First-principles data

HISS predicts that C replacing O, plus added H, near the interface of an amorphous SiO2 layer on amorphous InGaZnO4 (a-InGaZnO4 side of interface 2, d = 2.2 Å) (remark: one site in one model; includes a wider rearrangement of the stack; an unsure charge correction; not checked against measurements) has a hydrogen binding energy (positive when bound, relative to the free atom) for a charge-conserving reaction at q = +3 of 4.36 eV, a hydrogen binding energy (positive when bound, relative to the free atom) for a charge-conserving reaction at q = +2 of 2.38 eV and an energy gain on capture of a free H atom (positive if bound), Fermi level at the a-InGaZnO4 conduction band minimum of 2.72 eV. HISS gives an N vacancy with added H near the interface of Si3N4 on the polar faces of GaN (3.9 Å into the GaN from interface 1, the Ga face, (0001), of GaN against Si3N4) (remark: one site in one model; not checked against measurements) a hydrogen binding energy (positive when bound, relative to the free atom) for a charge-conserving reaction at q = +1 of 1.46 eV, a hydrogen binding energy (positive when bound, relative to the free atom) for a charge-conserving reaction at q = 0 of 2.52 eV, a hydrogen binding energy (positive when bound, relative to the free atom) for a charge-conserving reaction at q = -1 of 1.91 eV and an energy gain on capture of a neutral H atom from vacuum (Fermi level at the GaN conduction-band minimum, positive if exothermic) of 2.11 eV. HISS predicts that the H-decorated V_N near the interface between Al2O3 and GaN(0001) (interface 1 (Al2O3 on Ga-polar GaN(0001)), 4.1 Å into the GaN) (remark: one site in one model; the passivant doesn't stay bonded at the defect; not checked against measurements) has a hydrogen binding energy (positive when bound, relative to the free atom) for a charge-conserving reaction at q = +2 of 3.43 eV and an energy released on binding a free H atom with the Fermi level in the middle of the GaN band gap of 2.28 eV. r²SCAN gives a dangling bond on a Ge atom back-bonded to three Ge atoms, with H added, near the interface between GeO2 and Ge(001) (located in Ge, interface 2 at a distance of 1.4 Å) (remark: one site in one model; a lower structure may be missing; not checked against measurements) a hydrogen binding energy (positive when bound, relative to the free atom) for a charge-conserving reaction at q = 0 of 2.83 eV, an E_b vs. free H atom (E_F = E_V of Ge, positive if bound) of 2.76 eV, a hydrogen binding energy referenced to the free atom for a Fermi level in the middle of the germanium band gap (positive when bound) of 2.63 eV and an E_b vs. free H atom (E_F = E_C of Ge, positive if bound) of 2.49 eV. HSE06 predicts that the P_C–H complex near the interface between SiO2 and the polar faces of 4H-SiC (3.8 Å deep in 4H-SiC, interface 1, Si-face (0001) 4H-SiC/SiO2) (remark: one site in one model; not checked against measurements) has a hydrogen binding energy (positive when bound, relative to the free atom) for a charge-conserving reaction at q = +1 of -0.45 eV.